First-principles data

r²SCAN gives interstitial F at the coincidence interface of tetragonal MoSi2(110) with N-terminated WC-type TaN(0001) (one solute atom per 0.71 nm², matched at 4:9 surface cells, rotated by 0.1°, TaN strained by 2.8% and 2.5%) (remark: not checked against measurements; an idealized interface, with no sites tried inside the TaN) an interstitial segregation energy from bulk MoSi2 at the lowest-energy segregation site (negative if exothermic) of -4.93 eV.